{"formula": "Al3C2NTi6", "sg": "Cm", "xc": "HSE06", "DOS near E_F (about ±0.4 eV) [states/eV per atom]": 0.327}
{"formula": "C2VW", "sg": "P31m", "case": "at the lattice parameters of WTiC2", "xc": "r2SCAN+SOC", "DOS near E_F (about ±0.4 eV) [states/eV per atom]": 0.364}
{"formula": "Ti6CoCuRh4", "sg": "I4/mmm", "xc": "r2SCAN", "DOS near E_F (about ±0.4 eV) [states/eV per atom]": 0.988, "spin polarisation of the electronic states near the Fermi level [%]": 11.25, "ω_max(Γ) of the simulation cell [cm-1]": 277.2}
{"formula": "MgMnPt2", "sg": "Pmmm", "case": "ε_[110] = +2.25%, uniaxial", "xc": "AM05", "DOS near E_F (about ±0.4 eV) [states/eV per atom]": 0.360, "largest on-site spin moment [μB]": 3.826}
{"formula": "CdCo2Ge2", "sg": "C2/m", "xc": "HSE06", "DOS near E_F (about ±0.4 eV) [states/eV per atom]": 0.497}
{"formula": "Au4ScSn", "sg": "F-43m", "xc": "GAM", "DOS near E_F (about ±0.4 eV) [states/eV per atom]": 0.672}
{"formula": "δ-CuTi", "xc": "PBEsol", "DOS near E_F (about ±0.4 eV) [states/eV per atom]": 1.132, "ω_max(Γ) of the simulation cell [cm-1]": 296.4}
{"formula": "Ba3LaO4", "sg": "C2/m", "xc": "HSE06", "DOS near E_F (about ±0.4 eV) [states/eV per atom]": 0.207}
{"formula": "TaNb3C4", "sg": "I4/mmm", "xc": "PBEsol", "DOS near E_F (about ±0.4 eV) [states/eV per atom]": 0.349, "ω_max(Γ) of the simulation cell [cm-1]": 615.4}
{"formula": "LiMg3Zn6Al2", "sg": "R3m", "xc": "r2SCAN", "DOS near E_F (about ±0.4 eV) [states/eV per atom]": 0.267, "ω_max(Γ) of the simulation cell [cm-1]": 369.4, "mixing enthalpy with respect to R-3m Mg2Zn3Al and R-3m Li2Zn3Al [meV/atom]": -9.694}
{"formula": "CoIr2V3", "sg": "C2/m", "xc": "HSE06", "DOS near E_F (about ±0.4 eV) [states/eV per atom]": 0.684, "ω_max(Γ) of the simulation cell [cm-1]": 272.0}
{"formula": "Hf2NbRh6Zn3", "sg": "Immm", "xc": "LDA", "DOS near E_F (about ±0.4 eV) [states/eV per atom]": 0.471}
{"formula": "La4Zn4As3P", "sg": "Imm2", "xc": "PBEsol", "DOS near E_F (about ±0.4 eV) [states/eV per atom]": 0.377, "Voigt–Reuss–Hill shear modulus [GPa]": 49.57, "modulus of elasticity (Hill average) [GPa]": 123.8, "ω_max(Γ) of the simulation cell [cm-1]": 308.6, "mixing enthalpy with respect to P63/mmc LaZnAs and P63/mmc LaZnP [meV/atom]": 3.598, "VRH Poisson's ratio": 0.248}
{"formula": "Ni3Se4O2", "sg": "R3", "xc": "rVV10", "DOS near E_F (about ±0.4 eV) [states/eV per atom]": 0.669, "Voigt–Reuss–Hill shear modulus [GPa]": 14.71, "modulus of elasticity (Hill average) [GPa]": 41.53, "ω_max(Γ) of the simulation cell [cm-1]": 628.9, "VRH Poisson's ratio": 0.412}
{"formula": "In4PTe3", "sg": "Pm-3m", "xc": "HSE06", "DOS near E_F (about ±0.4 eV) [states/eV per atom]": 0.279}
{"formula": "Co3PtSi8", "sg": "Pm-3m", "xc": "PBEsol", "DOS near E_F (about ±0.4 eV) [states/eV per atom]": 0.315, "ω_max(Γ) of the simulation cell [cm-1]": 456.1}
{"formula": "AlB2-type B2Ti", "sg": "P6/mmm", "xc": "HISS", "DOS near E_F (about ±0.4 eV) [states/eV per atom]": 0.104}
{"formula": "FeGa2", "sg": "Pmmm", "xc": "BLYP", "DOS near E_F (about ±0.4 eV) [states/eV per atom]": 0.655, "largest on-site spin moment [μB]": 1.374}
{"formula": "Ga2Sc", "sg": "P21/m", "xc": "HSE06", "DOS near E_F (about ±0.4 eV) [states/eV per atom]": 0.438}
{"formula": "AlInScSn", "sg": "P-1", "xc": "rev-vdW-DF2", "DOS near E_F (about ±0.4 eV) [states/eV per atom]": 0.458}
{"formula": "CdPt2Sc", "sg": "Fmmm", "xc": "optB86b-vdW", "DOS near E_F (about ±0.4 eV) [states/eV per atom]": 0.370}
{"formula": "AuIrSr4", "sg": "P4/mmm", "xc": "HSEsol", "DOS near E_F (about ±0.4 eV) [states/eV per atom]": 0.261}
{"formula": "Ag2AuCaY2", "sg": "I4mm", "xc": "LDA", "DOS near E_F (about ±0.4 eV) [states/eV per atom]": 0.696}
{"formula": "SScSeY", "sg": "Pm", "xc": "HSE06", "DOS near E_F (about ±0.4 eV) [states/eV per atom]": 0.244, "ω_max(Γ) of the simulation cell [cm-1]": 338.3, "mixing enthalpy with respect to R3m YScSe2 and R3m YScS2 [meV/atom]": 7.661}